Calculated properties

TaAl3 (space group I4/mmm), D022 structure, under a constant hydrostatic pressure of 4 GPa, in tension along [001], other stresses relaxed, stress and strain counted from the hydrostatic state by DFT (r2SCAN) → true stress σ at a tensile strain of 15% 32.1 GPa
AlN (space group F-43m, no. 216), [110] tensile deformation with full transverse and shear relaxation by DFT (PBEsol) → true stress σ at a tensile strain of 15% 26.8 GPa, true stress σ at a tensile strain of 17.5% 26.9 GPa, true stress σ at a tensile strain of 18.8% 26.7 GPa, true stress σ at a tensile strain of 20% 22.8 GPa
SiC (space group P63mc), 6H polytype, in tension along [0001], other stresses relaxed by RPBE → true stress σ at a tensile strain of 15% 43.1 GPa, true stress σ at a tensile strain of 16.2% 42.5 GPa, true stress σ at a tensile strain of 17.5% 40.8 GPa
NZr (space group Fm-3m, no. 225), relaxed [111] tensile loading at a fixed hydrostatic pressure of 8 GPa, with the pressurized crystal as the stress and strain reference by DFT (PBEsol) → true stress σ at a tensile strain of 1% 3.35 GPa, true stress σ at a tensile strain of 2.5% 8.43 GPa, true stress σ at a tensile strain of 5% 16.8 GPa, true stress σ at a tensile strain of 7.5% 25.4 GPa, true stress σ at a tensile strain of 10% 33.9 GPa, true stress σ at a tensile strain of 12.5% 42.2 GPa
Ru (space group P63/mmc, no. 194), ordered substitutional alloy with Mo occupying 1/16 of the Ru sites, charge-neutral Ru15Mo cell with P-6m2 symmetry, under [0001] uniaxial tensile stress, remaining stresses zero by RPBE → true stress σ at a tensile strain of 11.2% 39.2 GPa, true stress σ at a tensile strain of 12.5% 38.5 GPa, true stress σ at a tensile strain of 15% 35.6 GPa
AlCo (space group Pm-3m, no. 221), relaxed [100] tensile loading at a fixed hydrostatic pressure of 4 GPa, with the pressurized crystal as the stress and strain reference by RPBE (remark: past the first instability in r2SCAN) → true stress σ at a tensile strain of 42.5% 36.1 GPa, true stress σ at a tensile strain of 45% 38.1 GPa, true stress σ at a tensile strain of 47.5% 39.7 GPa, true stress σ at a tensile strain of 50% 41.2 GPa, true stress σ at a tensile strain of 52.5% 42.2 GPa, true stress σ at a tensile strain of 55% 43.1 GPa